Calculated properties

r2SCAN on r2SCAN+rVV10 geometries gives a surface Ru atom (bonded to 9 Ru, and to Cl of the adsorbate; 1.2 Å below the adsorbate-free surface's top heavy atom) beside intact adsorbed AlMe2Cl on Ru(0001), with a quarter layer of O in hcp hollows (2×2) (coverage 0.99 per nm²) an atoms-in-molecules (AIM) charge on Ru in the ground state of 0.11 e and a Bader atomic charge q(Ru) in the core-hole final state, hole charge counted of -0.18 e.